Calculated properties

1. a Ga vacancy with added 3 H near the interface of amorphous Al2O3 on amorphous InGa3Zn2O8, 2.2 Å into the amorphous InGa3Zn2O8 from interface 1: r²SCAN (remark: one site in one model; a metastable level in HSE06; the glass itself may hold the carrier; includes a wider rearrangement of the stack; the same calculation in HSE06 missed its lab check) ε(+2/+1) − E_VBM, a-InGa3Zn2O8 0.74 eV